Calculated properties

Q: What does GGA-PBEsol give for Co4B3 (space group C2/c)?
A: The distance from boron to the closest atom in its first coordination shell is 1.864 Å and the maximum first-shell bond length around boron is 2.333 Å.

Q: What does GGA-PBE give for Zn4SbB3O10 (space group Cm)?
A: The distance from boron to the closest atom in its first coordination shell is 1.374 Å and the maximum first-shell bond length around boron is 1.398 Å.

Q: What does GGA-PBEsol give for FeCoB (space group Cm)?
A: The distance from boron to the closest atom in its first coordination shell is 2.036 Å and the maximum first-shell bond length around boron is 2.141 Å.

Q: What does rev-vdW-DF2 give for AlBN2 (space group Pm)?
A: The distance from boron to the closest atom in its first coordination shell is 1.376 Å and the maximum first-shell bond length around boron is 1.376 Å.